Mn5Pd15B (P4/mmm) | r2SCAN + SOC | magnetic anisotropy constant K: -0.29 MJ/m³ | E_MCA: -0.11 meV per magnetic atom
Co2Ni3Ir (Cmmm), Mössbauer hyperfine parameters of 193Ir | r2SCAN meta-GGA | electric quadrupole splitting at the iridium nucleus: -0.34 mm/s | electric field gradient Vzz at Ir: -2.20 ×10²¹ V/m² | iridium electric field gradient (EFG) asymmetry parameter: 0.04
Ba2Hf3O8 (C2/m), Al on Hf's site, site 4h at 0 0.26 0.5, in the growth that favours it most | r2SCAN with HSE06 band edges | E_form at the VBM (q = 0): 1.76 eV | E_form at the VBM (q = -1): 2.86 eV
LuOs3B2 (P6/mmm), Mössbauer hyperfine parameters of 189Os | r2SCAN meta-GGA | Os isomer shift relative to a ¹⁸⁹Ir source: -0.11 mm/s | Os Mössbauer quadrupole coupling constant e²qQ: -11.98 mm/s | electric field gradient Vzz at Os: -16.8 ×10²¹ V/m² | osmium electric field gradient (EFG) asymmetry parameter: 0.80
La8Ru3Ir2 (C2/m), Mössbauer hyperfine parameters of 193Ir | r2SCAN meta-GGA | electric quadrupole splitting at the iridium nucleus: -2.90 mm/s | electric field gradient Vzz at Ir: -18.1 ×10²¹ V/m² | iridium electric field gradient (EFG) asymmetry parameter: 0.48
CsRb2HgF6 (P21/c) | r2SCAN meta-GGA | electric field gradient Vzz at Hg: -19.9 ×10²¹ V/m² | mercury electric field gradient (EFG) asymmetry parameter: 0.07 | magnitude of CQ(Hg): 187 MHz | highest zero-field quadrupole resonance frequency of the Hg nuclei: 93.4 MHz
CaV2O6 (C2/m), antisite vanadium on the calcium sublattice, in the growth regime where the defect forms most readily | r2SCAN with HSE06 band edges | E_form at the VBM (q = 0): 0.88 eV
La2Mn2Co15 (R-3m) | r2SCAN + SOC | lanthanum orbital moment m_orb for S ∥ c: -0.021 μ_B | manganese orbital moment m_orb for S ∥ c: 0.023 μ_B | m_orb(La) for M ∥ a: -0.024 μ_B | m_orb(Mn) for M ∥ a: 0.007 μ_B
IrSb2 (P21/c), O(Sb) defect, Wyckoff position 4e at (0.16, 0.64, 0.32) | DD-RSH-CAM | acceptor ionization energy (0/-): 0.00 eV | E_CBM - E(0/-): 0.54 eV
Sr2Pd2Au (Immm), 197Au Mössbauer spectrum | r2SCAN meta-GGA | electric quadrupole splitting at the gold nucleus: 3.28 mm/s | electric field gradient Vzz at Au: 27.0 ×10²¹ V/m² | gold electric field gradient (EFG) asymmetry parameter: 0.97
Pm-3m KMgH3(100) on Pnma LaYO3(100) | r2SCAN+rVV10 | interface separation energy: 1.27 J/m^2 | shortest interatomic distance across the interface: 1.96 Å | interfacial dipole energy: 0.03 eV
Y3Au (Pnma) | r2SCAN meta-GGA | electric field gradient Vzz at Au: 29.3 ×10²¹ V/m² | gold electric field gradient (EFG) asymmetry parameter: 0.36 | magnitude of CQ(Au): 387 MHz | highest zero-field quadrupole resonance frequency of the Au nuclei: 198 MHz
TiCoIr6 (P4/mmm) | r2SCAN meta-GGA | electric field gradient Vzz at Co: -0.15 ×10²¹ V/m² | cobalt electric field gradient (EFG) asymmetry parameter: 0.00
spinel FeV2O4 | HSE06+D3 (remark: D3 may have made this false) | computed energy gap: 2.15 eV
SrAu2Sb (Cmcm), 197Au Mössbauer spectrum | r2SCAN meta-GGA | electric quadrupole splitting at the gold nucleus: 1.46 mm/s | electric field gradient Vzz at Au: 11.9 ×10²¹ V/m² | gold electric field gradient (EFG) asymmetry parameter: 0.99
amorphous LaAlO3, Au(i) defect | HSE06 hybrid DFT (remark: this method missed its lab check; a learned potential made the glass; only 3 of 6 sites gave a value; often inside a band) | trap level σ over sites (vertical transition +2 → +3, energies from Ev): 0.22 eV